First-principles data

HSE06+D3 predicts that a 2D form of LuH2Br (space group R-3m) (1 ML) has a cleavage energy of 0.20 J/m². r2SCAN+D3(BJ) gives a 2D form of ordered Hf0.8Zr0.2S1.6Te0.4 (space group C2/m) (number of layers: 2) a cleavage energy of 0.28 J/m². PET-MAD-S 1.6+D3(BJ) (machine-learned potential) gives a sheet of TaMo3ReS10 (space group Cm) (1 layer) a cleavage energy of 0.49 J/m². vdW-DF-cx predicts that a sheet of Na2H6PtO6 (space group P-3) (1 layer) has a cleavage energy of 0.76 J/m². r2SCAN+D3(BJ) predicts that a 2D form of ordered Hf0.5Ti0.5S2 (space group C2/m) (number of layers: 3) has a cleavage energy of 0.39 J/m². r2SCAN+D3(BJ) gives a sheet of HfZr2S3Se3 (space group Cm) (2 layers) a cleavage energy of 0.35 J/m². HSE06+D3 gives a 2D form of ordered Zr0.75Ti0.25Se2 (space group R-3m) (number of layers: 2) a cleavage energy of 0.24 J/m². r2SCAN+D3(BJ) predicts that a 2D form of ordered Zr0.25Ti0.75Te2 (space group R-3m) (1 ML) has a cleavage energy of 0.36 J/m². HSE06+D3 predicts that a sheet of Sb2S2Te (space group R-3m) (2 layers) has a cleavage energy of 0.23 J/m². r2SCAN+D3(BJ) gives a sheet of SbS2 (space group C2/m) (4 layers) a cleavage energy of 0.54 J/m². optB88-vdW predicts that a 2D form of LaTe2S (space group Cmcm) (number of layers: 2) (remark: doubtful) has a cleavage energy of 0.58 J/m². rev-vdW-DF2 gives a 2D form of TiHf2S6 (space group P-31m) (1 ML) a cleavage energy of 0.34 J/m².